| Crystal | Symmetry | System | Method | Remark | Thermoelectric power (TEP) at 600 K with doping of 1e+18 per cubic centimetre [μV/K] | Thermoelectric power (TEP) at 600 K with doping of 1e+19 per cubic centimetre [μV/K] | Thermoelectric power (TEP) at 600 K with doping of 1e+20 per cubic centimetre [μV/K] | Thermoelectric power (TEP) at 600 K with doping of 1e+21 per cubic centimetre [μV/K] |
|---|---|---|---|---|---|---|---|---|
| monoclinic GaAgTeSe | Cc | holes in the valence band | r²SCAN + SOC | The undoped crystal's own electrons and holes change the coefficient by 10 μV/K or more up to 10¹⁸ per cm³ at 900 K, and the second set's often at heavier doping and lower temperature too. Those values hang on the gap, and on giving electrons and holes the same relaxation time. r2SCAN usually makes a gap too narrow. HSE06 gives these bands a gap of 1.20 eV | 534 | 343 | 188 | 87 |